Q: What does r²SCAN+rVV10//rev-vdW-DF2 give for the reaction CHCHCHC* → CHCHC* + CH* on Al/Cu-terminated θ-CuAl2(101) (remark: not checked against measurements)?
A: The reaction energy with each species adsorbed separately is 0.25 eV.

Task: estimate the r²SCAN ΔSCF on r²SCAN+rVV10 geometries result for a C atom (in C5H7O2; bonded to O and 2 C; one of 2 alike) of reacted acetylacetone (enol) (split into C5H7O2 (on Hf) and H (on O)) on bare non-crystalline HfO2 (adsorbate coverage of 0.84 per nm²) (remark: its lab check passed, but had no case like this; one small patch, and a learned potential made the glass; other products may be lower; less sure, as electrons probably drifted into a level that the hole pulls down).
Answer: C 1s core-level binding energy (CLBE, from the surface's pre-adsorption vacuum level, aligned to one measured peak) 293.02 eV

Q: What does HSE06-D3(BJ) on r²SCAN+rVV10 geometries give for a SnSSe (S-Sn-Se from the bottom) on GaSe bilayer in AbbA AcB stacking (sites labeled bottom to top, uppercase for anions and lowercase for cations, strained to the same lattice parameter) (remark: not checked against measurements; sensitive to the layer spacing, which this method didn't relax)?
A: The sliding energy relative to the AbbA BaC registry is 112.58 meV per unit cell.

Q: What does rev-vdW-DF2 give for the band of the O-H stretch of hydrogen-bonded OH bonded to In and Zr (one mode per cell) at the reacting site after the step O-ZrCl3* + H2O → O-ZrCl2(OH)* + HCl (earlier: ZrCl4 binds at O-H and loses Cl as HCl) on amorphous InGaZnO4 with 6.9 OH/nm² (1.2 nm² surface cell) (remark: one small patch, and a learned potential made the glass; other bonds also changed, which the equation doesn't show; the product may have lower forms)?
A: The average length of the stretching bonds is 1.011 Å.